First-principles data

a nonpolar o-phase (Pbcn) ZrO2 (100) film with 6 layers of metal ions and vacuum on both sides (indexing cell 5.0 Å × 5.6 Å × 5.2 Å, HF uptake of 1 per 29 Å² per side) was studied in r2SCAN on r2SCAN+rVV10 geometries (remark: not checked against measurements; the Pbcn crystal isn't quite a minimum; the bare film is only metastable), where its ΔE_ads per HF vs. the bare slab (exothermic if negative) equals -2.770 eV.